At the HSE06 on r²SCAN+rVV10 geometries level, substitutional Zr on the Nb site at the 180° (112̄0) domain wall of LiNbO₃ (R3c) (the Y wall, charge -1, defect at (0.5, 0.5, 0.5) of the non-polar parent's rhombohedral cell, one defect per 82 Å² of wall) (remark: not checked against measurements; uncorrected for its images' field, which can attract the wall) shows a defect–wall interaction energy, with attraction counted as positive of 0.109 eV and an absolute energy difference between the two domains of 0.002 eV.

At the LDA on r²SCAN+rVV10 geometries level, an O vacancy at the 180° domain boundary on the (010) plane in polar Pca2₁ HfO₂ (with the tetragonal pattern reversed and the polar layers in register, which is locally Pbca, charge +1, defect at (0.25, 0.75, 0.25) of the non-polar parent's cell, 3-fold O site, one defect per 53 Å² of wall) (remark: not checked against measurements; uncorrected for its images' field, which can attract the wall) shows a defect–wall interaction energy, with attraction counted as positive of 0.002 eV and an absolute energy difference between the two domains of 0.000 eV.

At the PBEsol on r²SCAN+rVV10 geometries level, Ge substituting for Al at the 180° domain wall on (112̄0) in wurtzite AlN (the armchair inversion boundary, charge +1, one defect per 107 Å² of wall) (remark: not checked against measurements; uncorrected for its images' field, which can attract the wall) shows a defect–wall interaction energy, with attraction counted as positive of -0.009 eV and an absolute energy difference between the two domains of 0.000 eV.

At the r²SCAN+rVV10 level, lanthanum replacing hafnium paired with a vacancy of oxygen at the 180-degree domain wall on (100) in polar orthorhombic (Pca21) Hf₀.₅Zr₀.₅O₂ (with the tetragonal pattern reversed and the polar layers in register, cations ordered in planes that alternate along c, charge +1, defect at (0, 0, 0) and (0.25, -0.25, 0.25) of the non-polar parent's cell, 3-fold O site, one defect per 51 Å² of wall) (remark: not checked against measurements; the defect changes its form as the wall passes; a layer can be half reversed, so the wall's places are only nominal; the defect's form is only metastable; the wall slides freely from some places; uncorrected for its images' field, which can attract the wall) shows a defect–wall interaction energy, with attraction counted as positive of 1.406 eV.

At the LDA on r²SCAN+rVV10 geometries level, yttrium replacing zirconium paired with a vacancy of oxygen at the 180-degree domain wall on (100) in polar orthorhombic (Pca21) ZrO₂ (with the tetragonal pattern reversed and the polar layers in register, charge +1, defect at (0, 0, 0) and (-0.25, -0.25, 0.25) of the non-polar parent's cell, 3-fold O site, one defect per 51 Å² of wall) (remark: not checked against measurements; the wall slides freely from some places; the wall is held partway through a step, so it depends on the defects' spacing; uncorrected for its images' field, which can attract the wall) shows a defect–wall interaction energy, with attraction counted as positive of 0.958 eV.

According to LDA on r²SCAN+rVV10 geometries, a vacancy of O at the 180° domain wall on (11-20) in R3c LiNbO3 (the Y wall, charge +2, defect at (0.875, 0.25, 0.625) of the non-polar parent's rhombohedral cell, one defect per 82 Å² of wall) (remark: not checked against measurements; uncorrected for its images' field, which can attract the wall) has a defect–wall interaction energy, with attraction counted as positive of 0.097 eV and an absolute energy difference between the two domains of 0.005 eV.

At the PBEsol on r²SCAN+rVV10 geometries level, an interstitial O at the 180° domain wall on (010) in polar orthorhombic (Pca21) Hf0.5Zr0.5O2 (with the tetragonal pattern reversed and the polar layers in register, which is locally Pbca, cations ordered in planes that alternate along c, charge -2, defect at (0.5, 0, 1) of the non-polar parent's cell, one defect per 53 Å² of wall) (remark: not checked against measurements; the defect partly reverses its neighbours; the defect changes its form as the wall passes; a layer can be half reversed, so the wall's places are only nominal; the extra O can hold its layer partly reversed; uncorrected for its images' field, which can attract the wall) shows a defect–wall interaction energy, with attraction counted as positive of 0.021 eV.

According to PBEsol on r²SCAN+rVV10 geometries, yttrium replacing hafnium paired with a vacancy of oxygen at the 180-degree domain wall on (100) in polar orthorhombic (Pca21) HfO₂ (with the tetragonal pattern kept and the polar layers in register, charge +1, defect at (0, 0, 0) and (0.25, -0.25, -0.25) of the non-polar parent's cell, 3-fold O site, one defect per 51 Å² of wall) (remark: not checked against measurements; the wall slides freely from some places; the fixed cell favours places midway through a step; the wall is held partway through a step, so it depends on the defects' spacing; uncorrected for its images' field, which can attract the wall) has a defect–wall interaction energy, with attraction counted as positive of 0.414 eV.